Simulation summary

- Sr-Ag-Ga compound SrAg3Ga9 in P-1, neutral Ga vacancy (10-fold site), 26-atom cell: DFT-PBEsol D(E) averaged from about 0.4 eV below to about 0.4 eV above EF 0.327 states/eV per atom
- Rb2PdH6 in Fm-3m, neutral H interstitial, 36-atom cell: DFT-HSE06 theoretical largest eigenvalue gap in the neighborhood of the Fermi level 1.781 eV, theoretical HOMO-LUMO energy gap ΔEHL 1.568 eV, total spin moment per cell 1 μ_B, max. atomic spin moment ms 0.213 μ_B